Calculated properties

| compound | symmetry | theory | remark | mixing enthalpy with respect to Cmmm Ti₅Pd and Cmmm Ti₅Pt [meV/atom] |
|---|---|---|---|---|
| Ti₁₀PdPt | #12 | EAM (force field) | doubtful: the cell and its end members may not have kept one structure | 2.226 |